First-principles data

## RbKP3 (space group Fmmm)
r2SCAN+rVV10 results
electron effective mass m_e* along the c direction: 0.36 m₀
electron mass parallel to the b-axis: 1.0 m₀
m_e*[100]: 2.1 m₀

## BaCl₂EuH₂O₂ (space group P3m1)
r2SCAN results
in-plane (ab) electron effective mass: 0.43 m₀
electron effective mass m_e* along the c direction: 0.45 m₀

## C₆H₅O₃N (space group P2₁/m)
r2SCAN+rVV10 results
electron effective mass at 9° from [101]: 1.3 m₀
electron mass parallel to the b-axis: 2.6 m₀
effective mass of electrons in the [10−1] direction: 8.0 m₀

## BaBeN₃Np (space group P-1)
r2SCAN results
electron effective mass at 5° from [1−11]: 0.66 m₀
electron m* at 18° relative to the a axis: 1.1 m₀
electron effective mass at 5° from [011]: 2.4 m₀